Computed values

Calculations on H on Si's site in diamond cubic Si (Fd-3m) with DD-RSH-CAM yield a nearest-neighbour H–Si distance, charge state -2 of 1.50 Å and a H off-site displacement, q = -2 of 1.08 Å.
With DFT-HSE06, we obtain for H$_\text{N}$ in β-Si$_3$N$_4$ (Wyckoff 2c, CN = 3 (Si), d$_{avg}$ = 1.73 Å) a nearest-neighbour H–Si distance, charge state 0 of 1.42 Å, a H off-site displacement, q = 0 of 0.70 Å, a nearest-neighbour H–Si distance, charge state -2 of 1.58 Å and a H off-site displacement, q = -2 of 1.26 Å.